Simulation summary

GGA-PBEsol run on Pd-Zn compound PdZn3 (I4/mmm, tetragonal), (100) surface, 5.7 Å film finished: vacuum work function = 4.42 eV
r2SCAN+SOC run on La12Y3In (P4/mmm) finished: average DOS within approximately ±0.4 eV of the Fermi level = 1.387 states/eV per atom